Simulation summary

crystal, space group, theory, result
K4CoP2S8, #2, r²SCAN+rVV10, largest local spin moment inside an integration sphere 1.05 Bohr magnetons
NaV3Cl8, R-3m, r²SCAN+U+rVV10, average Bader charge of Na 0.86 e; average Bader charge of V 1.57 e; average Bader charge of Cl -0.70 e
CrF5, Pnma, r²SCAN+U+rVV10, calculated E_g 1.1 eV
CaI2·2H2O, #12, r²SCAN+rVV10, energy above hull (E_hull) 3 meV atom⁻¹; crystal binding energy relative to isolated atoms 3.59 eV/atom; mass per unit volume 3.10 g/cc; ΔH_f (incl. SOC) -1.346 eV/atom
CsSb4O6Br, P6/mmm, r²SCAN+rVV10, zz component of the Cs electric-field-gradient tensor in its principal axis system 7.11 ×10²¹ V/m²; EFG asymmetry parameter η at the Cs site 0.00; Cs NQCC (absolute value) 0.590 MHz; highest NQR transition frequency for Cs 0.126 MHz; zz component of the Sb electric-field-gradient tensor in its principal axis system -31.4 ×10²¹ V/m²; EFG asymmetry parameter η at the Sb site 0.00
TaRh2Zn, #139, DFT-r2SCAN, E_f -0.6 eV/atom
ScMg2Pt, Cmcm, DFT-r2SCAN, C44 36.0 GPa; C55 58.5 GPa; C66 36.0 GPa
Cs2Cu3IrF12, #166, DFT-r2SCAN, electron DOS mass m_de 5.7 mₑ; effective density of states for electrons at room temperature 3.5e+20 per cm³; E(next same-spin CB) − E(lowest CB) 0.33 eV; energy of the opposite-spin conduction band minimum above the CBM 0.95 eV; hole effective mass m_h* 9.7 mₑ; density of states effective mass of holes 6.6 mₑ
SrIr3Ge2, P6/mmm, DFT-r2SCAN, average volume of strontium atoms by Bader partitioning 17.1 Å³; average volume of iridium atoms by Bader partitioning 20.9 Å³; average volume of germanium atoms by Bader partitioning 13.3 Å³
Sc2Co2Si2C, #12, DFT-r2SCAN, shear elastic modulus 89.6 GPa; tensile modulus 226 GPa; Poisson coefficient 0.26; mass per unit volume 4.86 g/cc; incompressibility K 156 GPa; Ranganathan–Ostoja-Starzewski anisotropy index 0.23
MnIr2Al4, R-3m, DFT-r2SCAN, density of states at the Fermi energy including spin-orbit interaction 0.26 per eV per atom; spin-orbit-corrected cohesive energy E_coh 5.18 eV/atom
In3SnTe4, #139, r²SCAN+rVV10, unscreened plasma frequency 4.75 eV; root-mean-square Fermi velocity 8.36 ×10⁵ m/s; product of resistivity and mean free path 19.2 ×10⁻¹⁶ Ω m²; lowest plasma frequency ω_p 4.51 eV; maximum plasma frequency 5.18 eV; electrical resistivity times electron mean free path (ρ·λ) for transport along the best axis 17.6 ×10⁻¹⁶ Ω m²